{"compound": "tetragonal Co3Mn", "space_group": "P4/mmm", "system": "+2% (001) biaxial strain", "method": "DFT (PBEsol)", "cell volume per atom [Å³/atom]": 11}
{"compound": "trigonal CuGaSb2Te5", "space_group": "P3m1", "method": "rVV10", "electronic DOS in a window of about ±0.2 eV centered on the Fermi energy [states/eV per atom]": 0.392}
{"compound": "CuAlO2", "space_group": "R3m", "system": "at 4.5 GPa", "method": "DFT (PBE)", "conduction-band effective mass [m_e]": 0.45}
{"compound": "orthorhombic GeO8SiSn2", "space_group": "Pmmm", "system": "uniaxially strained by +1.6% along [100]", "method": "DFT (PBE)", "cell volume per atom [Å³/atom]": 11}
{"compound": "MoFeGa", "space_group": "I4mm", "method": "RPBE", "remark": "doubtful", "electronic DOS in a window of about ±0.2 eV centered on the Fermi energy [states/eV per atom]": 0.811, "average Fermi velocity [10⁵ m/s]": 2.739}
{"compound": "BaMn2As2", "space_group": "I4/mmm", "system": "-0.5% biaxial strain in the (001) plane", "method": "DFT (PBEsol)", "cell volume per atom [Å³/atom]": 21}
{"compound": "Na4CaCS", "space_group": "P-6m2", "method": "SevenNet-l3i5 (machine-learned potential)", "C44 [GPa]": 7.21, "Voigt-Reuss-Hill Poisson ratio ν_VRH": 0.416}
{"compound": "rhombohedral BrKO3", "space_group": "R3m", "method": "DFT (PBE)", "remark": "without LO-TO splitting", "highest optical phonon frequency at Γ [cm^-1]": 759}